DFT results

Measurements on unstrained AgF (phase not stated) find a band gap of 2.8 eV (single crystal, indirect). AgF (#139) (cell parameters taken from HgF) was studied in hybrid DFT (HSE06), where its computed energy gap equals 1.56 eV. Within hybrid DFT (HSE06), MoIr5Al4 (#123) is found to have a computed energy gap of 0.00 eV.